tetragonal Ba2CuUO6 (I4/m, tetragonal); r²SCAN+U; formation energy -2.9 eV per atom